KLiO6Ta2 (space group No. 146) was studied in DFT (PBE), where its computed minimum vertical band gap equals 2.899 eV.
A free-standing 2D crystal of BrIn was studied in DFT (r2SCAN), where its computed minimum vertical band gap equals 2.913 eV.